[rVV10] arsenic monoselenide (space group C2/m), on the lattice of AuSe: electronic density of states near the Fermi level (within about 0.4 eV) = 0.584 states/eV per atom, maximum zone-centre vibrational frequency of the computational cell = 137.1 cm-1
[PET-OMAD-S (machine-learned potential)] InPS3 (space group Immm): formation energy from the elements = -0.3 eV per atom